When Bi1 La1 O2 Se1 [P21/m] is calculated with DFT (LDA), the calculated Eg^dir is 2.303 eV.